Calculated properties

formula	system	method	remark	result
V_O near the a-Al2O3/a-In3GaZn2O8 interface	0.4 Å into the amorphous Al2O3 from interface 2, total charge +2, reaction: H in the O vacancy + H on a nearby anion → the vacancy + H2	r2SCAN meta-GGA	one path at one site in one model; only H's modes are counted; not checked against measurements	ZPE correction to the forward barrier (H) -0.148 eV; ZPE correction to the forward barrier (D) -0.105 eV; ΔZPE of the reverse barrier with hydrogen -0.033 eV; ZPVE correction to the reverse reaction barrier with D -0.023 eV; zero-point energy correction to the reaction energy, with hydrogen -0.116 eV; reaction ZPE change, products minus reactants, with D -0.082 eV
gas-phase reaction In(OEt) → In + OEt	-	r2SCAN-D4//PBE0-D3(BJ)	not checked against measurements; spin-orbit coupling is treated only roughly	BDE at 298 K 319.4 kJ/mol